Computed values

crystal; symmetry; case; functional; remark; result; observed
LuHCl; R-3m; sheet, 3 layers; optPBE-vdW; -; vacuum work function 3.35 eV; -
CuAu₅Sn₄; #79; -; N12; doubtful: it includes the strain energy of another functional's geometry; formation energy per atom -0.10 eV/atom; -
LaAuZn₂Ge; #107; Pt substitutional on Au (Pt_{Au}), 1/5 substitution; DFT-PBEsol; -; substitution energy E_sub -0.56 eV; -
ZrSnS2Se2; Cm; Bi substituting for Sn (5-fold site), 1 in 4; DFT-PBEsol; -; density of states N(E) averaged over approximately EF ± 0.4 eV 0.251 states/eV per atom; -
Cu2Cr3AsS8; R-3m; neutral Cr vacancy, 28-atom cell; hybrid DFT (HSE06); -; "total spin magnetic moment of the cell 10.84 Bohr magnetons; maximum local spin moment 2.816 Bohr magnetons"; -
Pt₂PdIn₄(101̄1); #166; 7.2 Å thick film; DFT (LDA); doubtful: it includes the strain energy of another functional's geometry; specific surface energy 1.03 J m-2; -
La₄Cu₄O₄SSe₃; #99; neutral O-site vacancy (V_{O}), supercell of 32 atoms; DFT (r2SCAN); -; "theoretical widest band gap in the vicinity of the Fermi level 1.004 eV; theoretical occupied-unoccupied gap 0.591 eV"; -
La₅Pb₃Se; #193; neutral antisite Se on the Pb sublattice (Se_{Pb}), supercell of 36 atoms; DFT (r2SCAN); -; "mean outward NN displacement Δr around the defect -0.026 angstrom; greatest distance moved by any host atom 0.082 angstrom"; -
Ti₂CO(110); #141; 7.5 Å thick film; MACE-MPA-0 (machine-learned potential); -; specific surface energy 2.83 J m-2; -
Hf3ZrN3; R3m; B substituting for N (site 3 of 3), 1 in 12; BEEF-vdW; -; density of states N(E) averaged over approximately EF ± 0.4 eV 0.455 states/eV per atom; -
CaMgGa₃; #119; -; MACE-MPA-0 (machine-learned potential); -; K0 42 GPa; -
yavapaiite-type SrGeP₂O₈; #12; Ga substitutional on Ge (Ga_{Ge}), 1/4 substitution; SevenNet-0 (machine-learned potential); -; substitution energy E_sub 0.14 eV; -
Be₂CdSe₃; #43; -; PET-OMAD-S+D3(BJ) (machine-learned potential); -; formation energy per atom -0.64 eV/atom; -
CuAu-type NiPt; -; Al substitutional on Ni (Al_{Ni}), 1/16 substitution; SOGGA; doubtful: it includes the strain energy of another functional's geometry; substitution energy E_sub -2.27 eV; -
TiTa₂W₅; #139; Sc substitutional on Ti (Sc_{Ti}), 1/4 substitution; DFT (r2SCAN); -; density of states N(E) averaged over approximately EF ± 0.4 eV 0.859 states/eV per atom; -
ZrV15C8S8; P3m1; -; DFT-PBEsol; -; density of states N(E) averaged over approximately EF ± 0.4 eV 0.683 states/eV per atom; -
SrGa₅; #191; -; DFT-PBEsol; -; volume per atom 20.3 Å³ per atom; -
U4Ir4GaSn; P4/m; -; MACE-MPA-0 (machine-learned potential); -; volume per atom 20.5 Å³ per atom; -
PtCu₃(100); #139; 7.4 Å thick film; DFT (r2SCAN); -; density of states N(E) averaged over approximately EF ± 0.2 eV 0.330 states/eV per atom; -
CaAgF4; I4/mcm; -; DFT (r2SCAN); -; "a 5.509 angstrom; c 10.87 angstrom"; a = 5.493, c = 10.86 Å (KBrF4 type)
Ru6Pt; R-3m; -; DFT (r2SCAN); -; formation energy per atom 0.09 eV/atom; -
HBiSe₂O₆; #36; 2D sheet, 1L; SevenNet-l3i5+D3(BJ) (machine-learned potential); -; formation energy per atom -0.93 eV/atom; -
PtSSe; #166; -; r²SCAN+D3(BJ); -; theoretical bandgap energy 0.31 eV; -
SrNi₂Si₂; #139; -; DFT-PBEsol; -; formation energy per atom -0.61 eV/atom; -